First-principles data

* gas-phase silyl-transfer TS leading from the reactants MoBr$_4$ and Si$_2$Cl$_6$ to the products Mo(SiCl$_3$)Br$_3$ and SiBrCl$_3$, on the triplet surface: ωB97X-D3(BJ) net spin population on the first reactant's atoms 1.82
* OH-terminated α-cristobalite SiO$_2$(101) with 4.9 single Si-OH groups per nm², band of the bend of OH bonded to Si (mixed with the bend of OH bonded to B; one mode per cell) at the reacting site after the step B-O-H* + Hf(NMe2)4 → B-O-Hf(NMe2)3* + HNMe2 (earlier: BCl3 binds at O-H and loses Cl as HCl, then H2O replaces the grafted group's Cl with OH, releasing HCl (twice)), supercell cross-section 1.6 nm²: r2SCAN+rVV10 (remark: such values missed their lab check in r2SCAN+rVV10; the product may have lower forms) harmonic wavenumber 1088 cm-1
* freestanding (010)-oriented ZrO$_2$ thin film 6 cation layers thick, cut from the ferroelectric orthorhombic Pca2_1 phase, polar axis [001], bare (2×1) slab, 2 Gd on Zr sites and 1 oxygen vacancy per 54 Å², dopants in the topmost cation layer: LDA on r2SCAN+rVV10 geometries (remark: the same calculation in r2SCAN+rVV10 missed its lab check; the doped film is only metastable with the dopants in the middle; includes a rearrangement of a face with the dopants in the middle) segregation energy from the film's middle (negative if favorable) 0.064 eV per Gd
* antipolar orthorhombic Pbca HfO$_2$ with a tin cation fraction of 6.25%, ε$_{xx}$ = ε$_{yy}$ = 0% referred to the polar phase's (111) plane, this phase's own lowest-energy orientation, one SQS realization, Hf$_{30}$Sn$_2$O$_{64}$: HSE06 on r2SCAN+rVV10 geometries (remark: not checked against measurements) energy relative to the polar Pca21 film -11.8 meV per formula unit
* La_Hf–V_O pair at the 180° (110) DW in polar o-phase Hf$_{0.5}$Zr$_{0.5}$O$_2$ (Pca2_1), tetragonal-reversing, in-register wall, planar cation ordering alternating along c, q=+1, defect at (0, 0, 0) and (0.25, -0.25, -0.25) in non-polar parent coordinates, O(3-fold) site, wall area per defect 74 Å², cross-plane O path for wall motion: LDA on r2SCAN+rVV10 geometries (remark: not checked against measurements; depends on the cell's width) barrier for the same area of wall without the defect 0.257 eV
* the reaction H2* → 2 H* on Ru(10-15) precovered with 1.8 dmpd per nm², 1.69 nm² cell, dmpd: 2,4-dimethylpentadienyl: harmonic transition-state theory on RPBE//rev-vdW-DF2 (remark: any barrier to entering the layer is left out) log10 of the reaction probability per collision from the gas (300 °C, if the layer doesn't block it) 0.0
* amorphous indium-zinc oxide (1:5 In:Zn), Zn atom (neighbours O at 1.89, 1.90, 1.91 and 2.26 Å; nearest metal Zn at 2.89 Å; 2.17 Å from the defect) at interstitial H (charge +1; as a hydroxyl; nearest metals Zn at 2.2 Å, Zn at 2.4 Å, Zn at 2.4 Å, Zn at 2.7 Å and In at 2.7 Å): LAK ΔSCF on r2SCAN geometries (remark: not checked against measurements; a learned potential made the glass; includes a lasting rearrangement of the glass; without the cell's charged background, about 0.2 eV higher per unit of positive charge) core-level Zn 2p binding-energy shift (relative to its element's mean in the defect-free film) 0.36 eV
* amorphous Al2O3 on amorphous InGaZn4O7, O atom (bonded to 3 Al at 1.74 to 1.96 Å; 2.8 Å from the defect's centre; 2.2 Å into the amorphous Al2O3 from the interface) at an O vacancy with added S (charge 0; 0.1 Å into the amorphous Al2O3 from the interface) in a stack: DFT-HSE06 (remark: one small model of the interface; includes a wider rearrangement of the stack) intrinsic-atomic-orbital (IAO) charge of O (ground state) -0.91 e
* rearranged form of bare C54-TiSi$_2$(001), after adsorbing 3.8 N per nm², 1.57 nm^2 surface supercell: r2SCAN+rVV10 (remark: a rebuilt layer, which a real surface needn't reach) work function 4.62 eV, change in work function from the unmodified surface 0.11 eV
* combined attack of HF and H$_3$O⁺ on a Si(OH)$_3$-OSi(OH)$_2$F cluster representing SiO$_2$ with Si–O bond rupture in aqueous medium, 3 extra explicit H2O, [preassociated etchant] = 1 M, associative alternative to the lowest-energy path found: LC-ωPBE-D3(BJ)/SMD//B3LYP-D4 (remark: this method missed its lab check) Gibbs energy barrier at 25 °C (largest rise from the reactants or any minimum reached first) 65.0 kJ/mol
* hydroxyl-terminated α-Al$_2$O$_3$(0001) (15.3 μ-OH/nm²), band of the C-C stretch of CH bonded to two C and Hf (mixed with the C-C stretch of CH bonded to two C; bend of CH bonded to two C and Hf; the 3rd highest in wavenumber of 4 such; one mode per cell) at the reacting site after the step O-H* + Hf(MeCp)2Me(OMe) → O-Hf(MeCp)2(OMe)* + CH4, supercell cross-section 1.4 nm²: r2SCAN+rVV10 (remark: the product may have lower forms) share of the named motion in the band 33 %
* C vacancy near the interface of an Al$_2$O$_3$ layer on 4H-SiC(0001), in 4H-SiC, 1.4 Å from Si-face Al$_2$O$_3$/4H-SiC(0001) interface 1, site coordinated by 4 Si: DFT-HSE06 (remark: one site in one model; the defect moves or rebonds away from this site; this method missed its lab check) isotropic Si-29 hyperfine coupling of the atom with the most spin (charge state +3) -598.9 MHz
* zincblende gallium phosphide, point defect Zr$_{\mathrm{Ga}}$, charge -1, spin 1, about Td symmetry, nucleus: Zr with 4 P at 2.51 to 2.52 Å, part of the defect and with the most spin: PBEsol on HSE06 geometries (remark: a mean over unlike nuclei or directions) net spin on the atom (in its Voronoi cell) 0.907 electrons
* gas-phase ligand exchange between Nb(N(CH$_3$)$_2$)5 and BH$_3$ yielding NbH(N(CH$_3$)$_2$)4 and BH$_2$N(CH$_3$)$_2$: ωB97M-V//ωB97X-D3(BJ) (remark: not checked against measurements) reaction enthalpy at 298 K -109.1 kJ/mol, Gibbs energy of reaction at 100 °C and 1 bar -126.4 kJ/mol, Gibbs energy of reaction at 200 °C and 1 bar -130.1 kJ/mol, Gibbs energy of reaction at 300 °C and 1 bar -133.6 kJ/mol, Gibbs energy of reaction at 400 °C and 1 bar -136.8 kJ/mol
* amorphous In-Ga-Zn-O (In:Ga:Zn = 1:4:1), O atom (bonded to 2 Ga and 1 Zn at 1.83 to 2.03 Å), defect-free, melt-quenched sample 7: LAK on r2SCAN geometries (remark: such values missed their lab check; a learned potential made the glass) quadrupole coupling C_Q of ¹⁷O 4.65 MHz
* SiH$_3$N(CH$_3$)$_2$(ads) → SiH$_2$N(CH$_3$)$_2$(ads) + H(ads) on WSi$_2$(112) (tetragonal, Si termination, O precoverage 12.9 nm⁻²), cell cross-section 1.24 nm^2: harmonic transition-state theory on RPBE//rev-vdW-DF2 (remark: the surface itself rearranges; may include a further rebuilding of the surface; may be too fast, as any rise to the separated fragments isn't counted) log10 of the forward rate constant in s⁻¹ (200 °C) -1.9, log10 of the forward rate constant in s⁻¹ (300 °C) 0.6, log10 of the forward rate constant in s⁻¹ (400 °C) 2.4